Simulation summary

rSCAN predicts that a two-dimensional crystal of BiSbSe3 (remark: doubtful) has an E_vac − E_CBM of 5.10 eV.

HSE06+D3(BJ) predicts that a sheet of PbSnI6 (+4.8% biaxial strain in its plane) has an E_vac − E_CBM of 5.06 eV.

PBE gives a two-dimensional crystal of Re2HfMoS4Se4 (remark: doubtful) an E_vac − E_CBM of 4.57 eV.

PBE predicts that a sheet of GeBi2Te4 (+1.5% biaxial strain in its plane) (remark: doubtful) has an E_vac − E_CBM of 5.16 eV.